At the HSE06 hybrid DFT level, AgCuCo2F8 (space group Cmmm) shows a calculated minimum direct band gap of 0.41 eV. According to r2SCAN+rVV10, C₇H₁₃NO₄ (space group Pc, No. 7) has a calculated minimum direct band gap of 5.46 eV.